DFT results

r2SCAN ΔSCF on r2SCAN+rVV10 geometries predicts that a Ta atom (in C6H21HfN3O4Ta; bonded to 4 O, and to 2 O of the surface) of the adsorbed product of the step Ta-O-H* + Hf(NMe2)4 → Ta-O-Hf(NMe2)3* + HNMe2 (earlier: TaCl5 binds at O-H and loses Cl as HCl, then H2O replaces the grafted group's Cl with OH, releasing HCl (four times)) on (101) surface of α-cristobalite SiO₂ with a single-silanol density of 4.9 nm⁻² (adsorbed at a surface density of 0.61 × 10¹⁴ per cm²) (remark: not checked against measurements; the product may have lower forms; less sure for a transition metal in a compound) has a Ta 4f7/2 initial-state shift vs. Ta bound to 5 Cl in TaCl₅(g) of -1.71 eV.